crystal; space group; theory; surface energy [J/m2]
CaB3N(111) surface; P4/mbm; r²SCAN; 1.0
CuAg3Au2(310) surface; C2/m; r²SCAN; 0.9